First-principles data

chalcopyrite CuInS2 (I-42d), Ru_{In}, 1 in every 8 substituted
functional: DFT-PBEsol
energy of substitution: 2.05 eV

TaAu5(10-10) surface (P-62m), 12.8 Å thick film
functional: HSE12s
remark: doubtful: it includes the strain energy of another functional's geometry
surface energy: 1.40 J m-2

Nb4N5 (I4/m)
functional: mBEEF
mean density of states in a window of roughly ±0.4 eV centred on EF: 0.226 states/eV per atom

NaMnBi (P4/nmm), neutral Bi vacancy, 24-atom cell
functional: DFT (LDA)
remark: doubtful: the moment doesn't fit the electron count, so bands are partly filled on this k-mesh
calculated HOMO-LUMO gap: 0.000 eV

Ga6PSb5 (P3m1), neutral V_{Sb} (site 1 of 5), 36-atom supercell, referenced to the pure elements
functional: DFT-PBEsol
remark: doubtful
defect formation energy: 2.49 eV

Ga2AlPAs2 (C2), neutral V_{As} (site 3 of 4), 48-atom supercell, referenced to the pure elements
functional: PBEsol+D3
remark: doubtful: it includes the strain energy of another functional's geometry
defect formation energy: 3.53 eV

stannite-type Cu2HgSnS4
functional: SOGGA
formation energy: -0.32 eV atom⁻¹

YZn2Ga2 (I4/mmm), (100) surface, 10.1 Å film
functional: DFT (LDA)
electron work function: 4.37 eV

LaSc5Rh4(1 1 0) surface (P4/mmm), 9.1 Å thick film
functional: DFT-r2SCAN
calculated bandgap energy: 0.00 eV

Zn4O3S (I-42m), (100) surface, 7.2 Å film
functional: vdW-DF2
remark: doubtful: it includes the strain energy of another functional's geometry
surface energy: 1.51 J m-2

Sr2Ag4ZnAl3 (P-4m2), neutral Al vacancy (5-fold site), 40-atom cell, from the pure elements
functional: DFT-PBEsol
defect formation energy: 0.87 eV

In7GaTe4Se4 (Pm), S_{Te} (site 1 of 4), 1 in every 8 substituted
functional: HSE06+D3(BJ)
remark: doubtful: it includes the strain energy of another functional's geometry
energy of substitution: -0.77 eV